{"formula": "one K atom on free-standing monolayer 1T-PtSe2 with two Se vacancies, one in each face and as close as they can be", "case": "where it lands", "xc": "r²SCAN+rVV10", "QTAIM charge of K [e]": 0.87, "Hirshfeld magnetic moment of K [Bohr magnetons]": 0.01, "total magnetic moment [Bohr magnetons]": 1, "shortest K–Pt interatomic distance [Å]": 3.42}
{"formula": "excess K atom in non-crystalline ZrO2", "case": "charge state q = +1, arithmetic mean over cells", "xc": "r²SCAN", "remark": "a learned potential made the glass", "Bader charge of potassium (K) at the saddle point of the diffusion hop [e]": 0.79, "total spin magnetic moment at the top of the migration barrier [Bohr magnetons]": 0, "dNN(K) at the migration transition state [Å]": 2.38, "strain energy of the glass at the transition state of migration [eV]": 3.71}
{"formula": "K single atom + V_S(top) in free-standing 1T-TiS2 monolayer", "case": "binding site reached from above the sheet", "xc": "r²SCAN+rVV10", "QTAIM charge of K [e]": 0.90, "Hirshfeld magnetic moment of K [Bohr magnetons]": 0.00, "total magnetic moment [Bohr magnetons]": 3, "shortest K–S interatomic distance [Å]": 3.09, "shortest K–Ti interatomic distance [Å]": 3.83}
{"formula": "an extra K atom in amorphous Ga2O3", "case": "charge +1, mean over cells", "xc": "r²SCAN", "remark": "a learned potential made the glass", "Bader charge of potassium (K) at the saddle point of the diffusion hop [e]": 0.81, "total spin magnetic moment at the top of the migration barrier [Bohr magnetons]": 0, "dNN(K) at the migration transition state [Å]": 2.41, "strain energy of the glass at the transition state of migration [eV]": 2.90}
{"formula": "an extra K atom in porous organosilicate glass (SiCOH) with two methyl groups to three Si", "case": "charge +1, mean over cells", "xc": "r²SCAN", "remark": "the glass is a bond-switching model", "Bader charge of potassium (K) at the saddle point of the diffusion hop [e]": 0.94, "total spin magnetic moment at the top of the migration barrier [Bohr magnetons]": 0, "dNN(K) at the migration transition state [Å]": 2.67, "strain energy of the glass at the transition state of migration [eV]": 0.31}
{"formula": "an extra K atom in borosilicate glass with four B to 15 Si", "case": "charge +1, mean over cells", "xc": "r²SCAN", "remark": "the glass is a bond-switching model", "Bader net charge qB of K at the initial site of the migration path [e]": 0.92, "total magnetic moment in the initial state of migration [Bohr magnetons]": 0, "NN distance of K (initial state, IS, of the migration path) [Å]": 2.75, "host strain energy at the start of the migration path [eV]": 0.30}
{"formula": "one K atom on free-standing monolayer h-BN with a single N vacancy", "case": "where it lands from below", "xc": "r²SCAN+rVV10", "QTAIM charge of K [e]": 0.86, "Hirshfeld magnetic moment of K [Bohr magnetons]": 0.00, "total magnetic moment [Bohr magnetons]": 0, "shortest K–N interatomic distance [Å]": 2.97, "shortest K–B interatomic distance [Å]": 3.04}
{"formula": "excess K atom in non-crystalline Si4O5N2", "case": "net charge +1, mean of per-cell minimum-energy sites", "xc": "r²SCAN", "remark": "a learned potential made the glass", "QTAIM charge of K [e]": 0.90, "total magnetic moment [Bohr magnetons]": 0}
{"formula": "excess K atom in non-crystalline WN", "case": "initially placed in the largest voids and relaxed, averaged over sites", "xc": "r²SCAN", "remark": "a learned potential made the glass", "QB(K) at the TS of the lowest-Ea hop [e]": 0.69, "atomic volume of K from Bader analysis, saddle point of the easiest hop [Å^3]": 14.2, "magnetic moment of K at the saddle point of the lowest-barrier hop [Bohr magnetons]": 0.0, "distance between K and the closest neighboring atom at the saddle point of the lowest-barrier jump [Å]": 2.36}
{"formula": "K adatom on free-standing 1H-WS2 monolayer with a W monovacancy", "case": "at its landing site", "xc": "r²SCAN+rVV10", "QTAIM charge of K [e]": 0.89, "Hirshfeld magnetic moment of K [Bohr magnetons]": 0.00, "total magnetic moment [Bohr magnetons]": 1, "shortest K–S interatomic distance [Å]": 3.05}
{"formula": "interstitial K in a-SiCN:H with 21 at.% H", "case": "charge state q = +1, arithmetic mean over cells", "xc": "r²SCAN", "remark": "the glass is a bond-switching model; the guest binds to a flaw of the glass in some cells", "Bader net charge qB of K at the initial site of the migration path [e]": 0.85, "total magnetic moment in the initial state of migration [Bohr magnetons]": 0, "NN distance of K (initial state, IS, of the migration path) [Å]": 2.58, "host strain energy at the start of the migration path [eV]": -0.39}
{"formula": "extra potassium atom in sp² amorphous BN", "case": "charge state q = +1, arithmetic mean over cells", "xc": "r²SCAN", "remark": "the glass is a bond-switching model; the guest binds to a flaw of the glass in some cells", "Bader net charge qB of K at the initial site of the migration path [e]": 0.87, "total magnetic moment in the initial state of migration [Bohr magnetons]": 0, "NN distance of K (initial state, IS, of the migration path) [Å]": 2.73, "host strain energy at the start of the migration path [eV]": -2.84}
{"formula": "excess K atom in non-crystalline Al3O3N", "case": "charge state q = +1, arithmetic mean over cells", "xc": "r²SCAN", "remark": "a learned potential made the glass", "Bader net charge qB of K at the initial site of the migration path [e]": 0.79, "total magnetic moment in the initial state of migration [Bohr magnetons]": 0, "NN distance of K (initial state, IS, of the migration path) [Å]": 2.48, "host strain energy at the start of the migration path [eV]": 0.71}
{"formula": "excess K atom in non-crystalline Y2O3", "case": "charge state q = +1, arithmetic mean over cells", "xc": "r²SCAN", "remark": "a learned potential made the glass", "Bader charge of potassium (K) at the saddle point of the diffusion hop [e]": 0.76, "total spin magnetic moment at the top of the migration barrier [Bohr magnetons]": 0, "dNN(K) at the migration transition state [Å]": 2.32, "strain energy of the glass at the transition state of migration [eV]": 1.69}
{"formula": "excess K atom in non-crystalline WO3", "case": "charge state q = +1, arithmetic mean over cells", "xc": "r²SCAN", "remark": "a learned potential made the glass", "Bader net charge qB of K at the initial site of the migration path [e]": 0.94, "total magnetic moment in the initial state of migration [Bohr magnetons]": 0, "NN distance of K (initial state, IS, of the migration path) [Å]": 2.63, "host strain energy at the start of the migration path [eV]": 0.15}
{"formula": "single K atom on unsupported 1H-phase WSe2 monolayer with a W vacancy and three of the Se atoms bonded to it also missing, cut from the upper face", "case": "landing site for approach from below", "xc": "r²SCAN+rVV10", "QTAIM charge of K [e]": 0.87, "Hirshfeld magnetic moment of K [Bohr magnetons]": 0.00, "total magnetic moment [Bohr magnetons]": 1, "shortest K–Se interatomic distance [Å]": 3.42, "shortest K–W interatomic distance [Å]": 3.70}
{"formula": "excess K atom in non-crystalline MgSiO3", "case": "net charge +1, mean of per-cell minimum-energy sites", "xc": "r²SCAN", "remark": "a learned potential made the glass", "QTAIM charge of K [e]": 0.86, "total magnetic moment [Bohr magnetons]": 0}
{"formula": "excess K atom in non-crystalline La2Si2O7", "case": "charge state q = +1, arithmetic mean over cells", "xc": "r²SCAN", "remark": "a learned potential made the glass", "Bader net charge qB of K at the initial site of the migration path [e]": 0.84, "total magnetic moment in the initial state of migration [Bohr magnetons]": 0, "NN distance of K (initial state, IS, of the migration path) [Å]": 2.55, "host strain energy at the start of the migration path [eV]": 0.78}
{"formula": "extra K atom in methyl-doped organosilicate glass (SiCOH) at one CH3 to three Si", "case": "charge state q = +1, arithmetic mean over cells", "xc": "r²SCAN", "remark": "the glass is a bond-switching model", "Bader charge of potassium (K) at the saddle point of the diffusion hop [e]": 0.91, "total spin magnetic moment at the top of the migration barrier [Bohr magnetons]": 0, "dNN(K) at the migration transition state [Å]": 2.58, "strain energy of the glass at the transition state of migration [eV]": 0.38}
{"formula": "excess K atom in non-crystalline Zn2SiO4", "case": "net charge +1, mean of per-cell minimum-energy sites", "xc": "r²SCAN", "remark": "a learned potential made the glass", "QTAIM charge of K [e]": 0.84, "total magnetic moment [Bohr magnetons]": 0}
{"formula": "excess K atom in non-crystalline Al2O3", "case": "charge state q = +1, arithmetic mean over cells", "xc": "r²SCAN", "remark": "a learned potential made the glass", "Bader net charge qB of K at the initial site of the migration path [e]": 0.83, "total magnetic moment in the initial state of migration [Bohr magnetons]": 0, "NN distance of K (initial state, IS, of the migration path) [Å]": 2.54, "host strain energy at the start of the migration path [eV]": 0.67}
{"formula": "K atom added to borophosphosilicate glass (3 B : 2 P : 14 Si)", "case": "net charge +1, mean of per-cell minimum-energy sites", "xc": "r²SCAN", "remark": "the glass is a bond-switching model", "QTAIM charge of K [e]": 0.91, "total magnetic moment [Bohr magnetons]": 0}
{"formula": "one excess K atom in organosilicate low-k dielectric (SiCOH) with 1/4 of bridges as CH2", "case": "charge state q = +1, arithmetic mean over cells", "xc": "r²SCAN", "remark": "the glass is a bond-switching model", "Bader charge of potassium (K) at the saddle point of the diffusion hop [e]": 0.88, "total spin magnetic moment at the top of the migration barrier [Bohr magnetons]": 0, "dNN(K) at the migration transition state [Å]": 2.48, "strain energy of the glass at the transition state of migration [eV]": 0.52}
{"formula": "excess K atom in non-crystalline Nb2O5", "case": "charge state q = +1, arithmetic mean over cells", "xc": "r²SCAN", "remark": "a learned potential made the glass", "Bader charge of potassium (K) at the saddle point of the diffusion hop [e]": 0.82, "total spin magnetic moment at the top of the migration barrier [Bohr magnetons]": 0, "dNN(K) at the migration transition state [Å]": 2.40, "strain energy of the glass at the transition state of migration [eV]": 1.08}